First-principles data

We ran rev-vdW-DF2 on Ge substituting for one Ru atom 3.9 Å beneath the stepped Ru(10-15) surface and found that its height of Ge relative to the top atomic plane of the clean surface is -3.87 Å, its shift of Ge from its lattice site is 0.02 Å, its minimum Ge–Ru interatomic distance is 2.67 Å, its Bader charge on Ge is 0.24 e and its maximum host-atom displacement is 0.06 Å.